DFT results

DFT-PBE run on tetragonal Zn₂TeS (P4̄m2) finished: calculated density = 4.909 g/cm³, mean nearest-neighbour (NN) spacing = 2.470 Å, mean separation ⟨d⟩ between tellurium and its 4 closest neighbors = 2.626 Å, mean separation ⟨d⟩ between sulfur and its 4 closest neighbors = 2.417 Å
rev-vdW-DF2 run on 2H-WTe₂, Liᵢ⁰ center, 24-atom host supercell, chemical potentials taken from the elemental phases finished: ΔE_f = 0.08 eV
DFT-PBE run on monoclinic Hf₅Nb₃N₈ (P2/m), Nb_Hf⁰ center (site 2 of 3), 32-atom host supercell, chemical potentials taken from the elemental phases finished: ΔE_f = 1.31 eV
DFT-PBE run on Al4GaP4Sb (Cm) finished: calculated density = 3.128 g/cm³, mean nearest-neighbour (NN) spacing = 2.411 Å, lattice constant a = 20.77 Å, lattice constant b = 3.992 Å, c-axis length = 5.630 Å, lattice parameter β (conventional cell) = 105.7 deg
DFT-PBE run on orthorhombic PdNiGe₂ (Pmn2₁), (100)-oriented surface, 3.6 Å thick film finished: surface energy per unit area = 0.99 J/m^2
DFT (LDA) run on tetragonal Zr₂HCl (P4̄m2), Hf_Zr center, site fraction 1/16 (remark: doubtful: it includes the strain energy of another functional's geometry) finished: substitution energy E_sub = 0.32 eV
DFT (LDA) run on trigonal ScGe₂InTe₅ (P3m1) finished: average DOS within approximately ±0.4 eV of the Fermi level = 0.283 states/eV per atom
DFT-PBE run on RuNiAl3 (I4mm), (110) surface, 6.5 Å film (remark: doubtful: it includes the strain energy of another functional's geometry) finished: surface energy per unit area = 1.57 J/m^2
DFT-PBE run on tetragonal LuRu₂Si₂ (I4/mmm), Ru_Lu⁰ center, 25-atom host supercell, chemical potentials taken from the elemental phases finished: ΔE_f = 4.02 eV
rVV10 run on rock-salt CsCl, (001)-oriented surface, 10.6 Å thick film (remark: doubtful: it includes the strain energy of another functional's geometry) finished: surface energy per unit area = 0.17 J/m^2
DFT-PBEsol run on 4H-SiC, (101̄0)-oriented surface, H-terminated 10.7 Å slab (remark: doubtful: it includes the strain energy of another functional's geometry) finished: surface energy referenced to the bulk and molecular H₂ = -0.012 J/m^2
r2SCAN+rVV10 run on rhombohedral ScInO₃ (R3̄), (0001)-oriented surface, 4.7 Å thick film finished: EA = 2.94 eV
DFT-r2SCAN run on SiGe5 (I-4m2), (100) surface, 8.0 Å film, hydrogen-capped finished: VBM depth below vacuum = 4.59 eV
r2SCAN+D3(BJ) run on monoclinic HfTaSe₃Te (Pm) finished: lattice constant a = 6.336 Å, lattice constant b = 3.651 Å, c-axis length = 12.78 Å
DFT-PBE run on orthorhombic Hg₅S₂Se₂Te (Imm2), (100)-oriented surface, 6.5 Å thick film finished: EA = 4.53 eV
DFT-PBEsol run on FeNbO4 (Cmmm) finished: computed widest DOS gap near the Fermi level E_F = 0.519 eV, computed gap between the highest occupied and lowest unoccupied levels = 0.519 eV; vs measured: FeNbO4 (phase not stated): optical gap 2.05 eV (indirect, photoelectrolysis quantum efficiency)
rev-vdW-DF2 run on GeSb2SeTe3 (R3m) (remark: doubtful: the gap is so narrow that the bands may be inverted) finished: electron effective mass = 0.14 m₀
GFN1-xTB (tight binding) run on trigonal Pt₂SSe₃ (P3̄m1), V_Se⁰ center (site 2 of 3), 36-atom supercell finished: average DOS within approximately ±0.4 eV of the Fermi level = 0.347 states/eV per atom
DFT-r2SCAN run on InN, (101̄0)-oriented film, roughly 12 Å in thickness, outermost In sites occupied by Ga finished: EA = 5.04 eV
DFT-PBEsol run on Ni3Si (R-3m), Au substituting for Ni, under +1.2% of biaxial strain in the (111) plane, 8.33% Au finished: lattice constant a = 4.953 Å, c-axis length = 6.107 Å, average distance from the dopant site to its 12 nearest neighbors = 2.553 Å, change in average atomic volume = 2.654 %
DFT-r2SCAN run on rhombohedral Ti₇CN₆ (R3̄m), Zr_Ti center (site 4 of 4), doped with 14.3% zirconium finished: average DOS within approximately ±0.4 eV of the Fermi level = 0.370 states/eV per atom
DFT-PBEsol run on hexagonal ScInN₂ (P6̄m2) finished: lattice constant a = 3.723 Å, c-axis length = 4.646 Å
DFT-PBEsol run on rhombohedral NaBiS₂ (R3̄m), (112̄0)-oriented surface, 6.0 Å thick film finished: EA = 4.00 eV
PBE+D3(BJ) run on monoclinic ZrI₄ (P2/c) finished: formation energy from the elements = -1.25 eV/atom; vs measured: ZrI4 (phase not stated): formation enthalpy -488 kJ/mol (298 K)
DFT-PBEsol run on In, (001)-oriented film, roughly 13 Å in thickness, outermost In sites occupied by Ti finished: computed band gap = 0.00 eV
DFT-PBEsol run on trigonal Ga₃P₂As (P3m1), Al_Ga center (next to 4 P), site fraction 1/12 finished: lattice constant a = 3.900 Å, c-axis length = 9.539 Å, average distance from the dopant site to its 4 nearest neighbors = 2.376 Å, change in average atomic volume = 0.185 %
MACE-MPA-0 (machine-learned potential) run on MgHg2 (I4/mmm) finished: formation energy from the elements = -0.12 eV/atom; vs measured: formation enthalpy -0.209 eV/atom (298 K, Knudsen effusion mass spectrometry)
DFT-PBEsol run on orthorhombic VWCo₂Si₂ (Pmc2₁) finished: lowest zone-center optical phonon frequency (negative if imaginary) = 121.1 cm⁻¹
BLYP run on cubic CaCl₂ (Fm3̄m), V_Cl⁰ center, in the chlorine-rich limit, using a cell of 24 atoms (remark: doubtful: it includes the strain energy of another functional's geometry) finished: ΔE_f = 4.16 eV
DFT-PBE run on orthorhombic Ti₂GaSi (Pmc2₁) finished: average DOS within approximately ±0.2 eV of the Fermi level = 0.687 states/eV per atom
DFT-PBEsol run on B2 RuAl, Si_Al center, site fraction 1/16 finished: substitution energy E_sub = -0.62 eV
DFT-PBEsol run on monoclinic Zn₂SnSiO₆ (P2₁/c), Al_Si center, site fraction 1/4 finished: substitution energy E_sub = 1.30 eV